DFT results

| Compound | Symmetry | System | Theory | Remark | Distance between the Ir-Ir neighbours that the load stretches most (at 10% compressive strain) [Å] | Distance between the Ir-Ir neighbours that the load stretches most (at 12% compressive strain) [Å] | Distance between the Ir-Ir neighbours that the load stretches most (at 14% compressive strain) [Å] | Distance between the Ir-Ir neighbours that the load stretches most (at 15% compressive strain) [Å] | Distance between the Ir-Ir neighbours that the load stretches most (at 16% compressive strain) [Å] |
|---|---|---|---|---|---|---|---|---|---|
| Ir | Fm-3m, No. 225 | compressed along the [100] axis, cell otherwise free to relax | DFT-r2SCAN | past the first instability in r2SCAN | 2.822 | 2.852 | 2.890 | 2.911 | 2.937 |